r2SCAN+D3(BJ) gives Ti2ZrS3Se3 [R3] a formation energy of -1.52 eV/atom.
HSE06 hybrid DFT gives Zr4Au4Al3Ga [#215] a formation energy of -0.64 eV/atom.
DFT (PBEsol) gives AgNi4Sn [F-43m] a formation energy of 0.01 eV/atom.
r2SCAN meta-GGA gives AlGaN2 [#156] a formation energy of -1.18 eV/atom.
DFT-LDA predicts that Cd2HgZn2Se5 [#160] (remark: doubtful: it includes the strain energy of another functional's geometry) has a formation energy of -0.49 eV/atom.
DFT (PBEsol) predicts that Mo2WPt6Ni3 [#65] has a formation energy of -0.24 eV/atom.
r2SCAN meta-GGA gives ZrV2B2 [#139] (remark: doubtful: it includes the strain energy of another functional's geometry) a formation energy of -0.68 eV/atom.
DFT (PBEsol) predicts that Ba4CaTa3O12 [#229] has a formation energy of -3.07 eV/atom.
PET-OMat-S (machine-learned potential) predicts that vanadium diselenide [#160] (remark: doubtful: it includes the strain energy of another functional's geometry) has a formation energy of -0.70 eV/atom.
MACE-MPA-0 (machine-learned potential) predicts that Fe6Co2Pd3Ni [P4mm] has a formation energy of -0.01 eV/atom.
DFT (PBEsol) gives Mn3GeC [#140] (remark: doubtful) a formation energy of -0.21 eV/atom.
r2SCAN+SOC predicts that TaRu2Ge [I4/mmm] has a formation energy of -0.40 eV/atom.